H-covered diamond(111), reaction H(g) + H* → H2(g) (abstraction by a radical) at a surface C atom, 0.88 nm² cell
functional: rev-vdW-DF2//r²SCAN+rVV10
remark: r2SCAN+rVV10 missed its lab check on barriers
activation barrier relative to the adsorbed state: 0.02 eV
transition state energy with respect to the isolated reactants: -0.12 eV
reverse barrier from the adsorbed products: 0.26 eV
effective energy barrier including the desorption step (largest climb from any state to any later state): 0.07 eV